DFT results

Crystal	Symmetry	System	Functional	Result
Hg4Mg2Se5S	Cm, #8	(100) in-plane biaxial strain of +1.5%	HSE06	lowest optical phonon frequency at Γ (imaginary shown as negative) 27.51 1/cm
LaRu2Ge2	I4/mmm	on the lattice of LaCo2Ge2	HSE06	calculated VBM–CBM gap 0.0 eV
Co3Mo	I4/mmm, #139	with the lattice vectors of MoPt3	LDA	magnetization M 0.6 μB per atom
WMo3SSe7	P3m1	at 3 GPa	GFN1-xTB (tight binding)	lowest optical phonon frequency at Γ (imaginary shown as negative) 18.73 1/cm
ordered Ta0.5Nb0.5Te	P-62m, #189	-	PBEsol	bulk modulus B0 137 GPa
Ni4HgSb	C2/m	-	r2SCAN	volume 14 Å3/atom
ordered MgSe0.2Te0.8	I-4m2, #119	-	HSEsol	calculated minimum direct energy gap 2.945 eV
Zn3BeS4	P-43m, #215	-	ωB97X	calculated VBM–CBM gap 8.7 eV
FeLaBaO4	I4mm, #107	-	PBEsol	magnetization M 0.5 μB per atom
InAg2BS4	I-4, #82	-	PET-MAD-S 1.6 (machine-learned potential)	formation energy -0.5 eV atom⁻¹
AlB2-type ZrB2	-	-	LDA	mean density of states in a window of roughly ±0.2 eV centred on EF 0.100 states/eV per atom
CuSi	Pm-3m, #221	-	LDA	volume 13 Å3/atom
ZnNaSeH	R-3m, #166	-	r2SCAN	volume 18 Å3/atom
ordered Ag2Te0.5Se0.5	P4mm, #99	-	optB88-vdW	volume 26 Å3/atom
AlMg2AgTe4	I-42m, #121	pressurized to 1.5 GPa	OFR2	volume 30 Å3/atom
CaCdHf2O6	Imm2	-	PBEsol	arithmetic mean of the Voigt and Reuss shear moduli 86.53 GPa; Hill Young's modulus EH 223.7 GPa; νH 0.293; polycrystalline longitudinal sound velocity 6.089 km/s; polycrystalline transverse sound velocity 3.297 km/s